crystal & symmetry & system & method & result \\
\hline
Ge3Si6C & Cm & +3% uniaxial strain along [001], other dimensions held & BEEF-vdW & ΔE vs. the undeformed cell 10.27 meV/atom; uniaxial stress σ (positive in tension) 5.610 GPa \\
C15 Co$_2$Ti & - & +2% (110) biaxial strain & PET-MAD-S 1.6 (machine-learned potential) & ΔE vs. the undeformed cell 10.11 meV/atom; average in-plane stress (tensile positive) 6.582 GPa \\
wurtzite CdS & P6$_3$mc, #186 & -1.5% uniaxial deformation along [1$\bar{1}$00], cell otherwise fixed & DFT (PBEsol) & ΔE vs. the undeformed cell 1.877 meV/atom; uniaxial stress σ (positive in tension) -1.298 GPa \\
CsSrCO3F & P-6m2 & +1.5% biaxial strain in the (11-20) plane, other dimensions held & r2SCAN meta-GGA & ΔE vs. the undeformed cell 2.662 meV/atom; average in-plane stress (tensile positive) 1.549 GPa \\
InLaTe$_2$ & R3m, #160 & uniaxial strain ε = -1% along [11$\bar{2}$0] & r2SCAN meta-GGA & ΔE vs. the undeformed cell 0.381 meV/atom; uniaxial stress σ (positive in tension) -0.323 GPa \\
ordered MgS$_{0.8}$Te$_{0.2}$ & I$\bar{4}$m2, #119 & +0.75% (001) biaxial strain & r2SCAN meta-GGA & ΔE vs. the undeformed cell 0.394 meV/atom; average in-plane stress (tensile positive) 0.337 GPa \\
tetragonal scheelite BiVO4 & I41/a & -1% uniaxial strain along [001] & r2SCAN meta-GGA & ΔE vs. the undeformed cell 0.505 meV/atom; uniaxial stress σ (positive in tension) -1.278 GPa \\
AgCuTl2S4 & I-42m & +3.6% biaxial strain in the (001) plane & DFT-LDA & ΔE vs. the undeformed cell 8.927 meV/atom; average in-plane stress (tensile positive) 1.700 GPa \\